DFT results

formula; space group; system; theory; wavenumber of the most intense Raman band in the 120–400 cm⁻¹ region [cm⁻¹]; Raman scattering efficiency of the strongest peak in the 120–400 cm⁻¹ range [10⁻⁹ per cm and steradian]; total Raman dS/dΩ (non-LO modes, 120–400 cm⁻¹) [10⁻⁹ per cm and steradian]; peak area of the strongest Raman mode in the 120–400 cm⁻¹ region normalized to the area of the entire spectrum [%]; highest zone-centre vibrational wavenumber excluding the longitudinal-optical (LO) shift [cm⁻¹]
CaGa2Br5Cl; P212121; window: 120 400; r2SCAN+rVV10; 185; 408.1; 823.9; 34; 343
SrGa2Br5F; P212121; window: 120 400; r²SCAN; 182; 200.6; 540.5; 19; 496